Computed values

Within DFT-PBEsol, Nb2SiSb3 (P-4m2) is found to have a computed band gap of 0.00 eV.